Simulation summary

[PET-MAD-S 1.6 (machine-learned potential)] Rb₂AgInBr₃Cl₃ (Fmm2) (remark: doubtful: the cell and its end members may not have kept one structure): energy of mixing from Rb2AgInBr6 and Rb2AgInCl6 in the Fm-3m structure = 4.057 meV/atom